Calculated properties

According to rev-vdW-DF2, Ru(cyclo-CCHCHCHCH)(CH<sub>3</sub>)(CO)<sub>2</sub>* → Ru(CH<sub>3</sub>)(CO)<sub>2</sub>* + cyclo-CCHCHCHCH* on Ru(0001) has a Ru-C bond length in the transition state (breaking bond) of 2.67 Å, a ν<sub>imag</sub> of the transition state (magnitude, slab frozen) of 90 cm^-1, a net atomic Bader charges summed over the adsorbate in the transition state of -1.25 e and a change in forward activation energy on including zero-point energy of -0.05 eV.